{"formula": "GaAs, doped with 10^17.6 cm⁻³ Zn, grown at 500 °C with anion share 0.5", "xc": "HSE (33% exact exchange) defect energies in mass action", "remark": "an upper limit", "log₁₀ of the charge carried by compensating defects in e per cm³": 12}
{"formula": "NaF", "sg": "P63/mmc", "xc": "DFT (r2SCAN)", "ρ_calc [g/cc]": 2.87, "E_hull (compound itself excluded from the hull) [meV atom⁻¹]": 24, "energy of cohesion [eV per atom]": 3.91, "experimental value": "NaF (Fm-3m): cohesive energy = 181.8 kcal/mol (experimental atomization energy per formula unit); NaF (cubic, Fm-3m): density = 2.804 g/cm³ (single crystal, 300 K)"}
{"formula": "cubic MgCu4Sn intermetallic", "sg": "#216", "xc": "DFT (r2SCAN)", "ΔHf [eV per atom]": -0.12}
{"formula": "Ba2InN", "sg": "P21/m", "xc": "r2SCAN+rVV10", "volume [Å^3/atom]": 28.9}